First-principles data

We ran BLYP on Nb4Mo8IrRh3 [Cm] (+3% biaxial strain in the (001) plane) and found that its computed band gap is 0.00 eV.
We ran HSE on Au$_2$Pb$_3$ [P6$_3$/mmc] (-0.5% biaxial strain in the (0001) plane) and found that its computed band gap is 0.00 eV.